Computed values

Formula & System & Theory & Remark & Enthalpy at 298 K relative to the separated reactants [kJ/mol] \\
\hline
product complex of the gas-phase abstraction Ru(EtCp)2 + F → Ru(cyclo[C(CHCH3)CHCHCHCH])(EtCp) + HF & spin-1/2 state & PW6B95-D3(BJ)//ωB97X-D3(BJ) & not checked against measurements & -220.3 \\
the reactant complex of the gas-phase ligand exchange Al(C2H5)Cl2 + Zn(C2H5)2 → Al(C2H5)2Cl + Zn(C2H5)Cl & singlet & PBE0-D3(BJ)//ωB97X-D3(BJ) & not checked against measurements & -29.8 \\
intermediate in the gas-phase exchange of ligands between MoBr₄ and Al(CH₃)₃ to give Mo(CH₃)Br₃ and Al(CH₃)₂Br & spin multiplicity 3, containing both old and new bonds & PBE0-D3(BJ)//ωB97X-D3(BJ) (ωB97X-V for some structures) & not checked against measurements & -76.7 \\
reactant complex of the gas-phase oxygen transfer Rh(hfac)(CO) + N2O → RhO(hfac)(CO) + N2 & singlet; hfac: hexafluoroacetylacetonate & ωB97M-V//ωB97X-D3(BJ) & not checked against measurements & -93.5 \\
IrH(PF₃)₄···NH₂ pre-reaction complex for gas-phase abstraction leading to Ir(PF₃)₄ + NH₃ & spin-1/2 state & PW6B95-D3(BJ)//ωB97X-D3(BJ) & not checked against measurements; strong spin-orbit coupling is left out & -8.3 \\
MoOCl₃···SiCl₃ pre-reaction complex for gas-phase abstraction leading to MoOCl₂ + SiCl₄ & 2S+1 = 3 & ωB97M-V//ωB97X-D3(BJ) & not checked against measurements & -51.2 \\
encounter complex in the gas-phase protolytic reaction of Ga(C₂H₅)₂(CH₃O) with CH₃OH yielding Ga(C₂H₅)(CH₃O)₂ and C₂H₆ & singlet state & ωB97M-V//ωB97X-D3(BJ) & not checked against measurements & -60.6 \\
product complex of the gas-phase reaction Hf(MeCp)2(CH3)2 + Si(NH2)4 → Hf(MeCp)(CH3)2(NH2) + Si(NH2)3(cyclo[C(CH3)CHCHCHCH]) & singlet; second reactant: a molecular model of an amino group; surface modeled: silicon nitride & ωB97M-V//ωB97X-D3(BJ) & not checked against measurements & 81.9 \\
the product complex of the gas-phase abstraction WOCl4 + GeH3 → WOCl3 + GeH3Cl & doublet & PW6B95-D3(BJ)//ωB97X-D3(BJ) & not checked against measurements; strong spin-orbit coupling is left out & -171.1 \\
reactant complex (RC) of Rh(Me-amd)(CO) + CH₄ → RhH(Me-amd)(CH₃)(CO), a gas-phase oxidative addition & singlet; Me-amd: N,N'-dimethylacetamidinate & ωB97M-V//ωB97X-D3(BJ) & not checked against measurements & -53.4 \\
the reactant complex of the gas-phase abstraction Cu(iPr-amd) + O → Cu(CH3CH(CH3)NC(CH2)NCH(CH3)CH3) + OH & triplet; iPr-amd: N,N'-diisopropylacetamidinate & ωB97M-V//ωB97X-D3(BJ) & not checked against measurements & -250.1 \\
the product complex of the gas-phase protolysis TaCp(CO)4 + CH3OH → Ta(CH3O)(CO)4 + CpH & singlet & ωB97M-V//ωB97X-D3(BJ) & not checked against measurements & 89.7 \\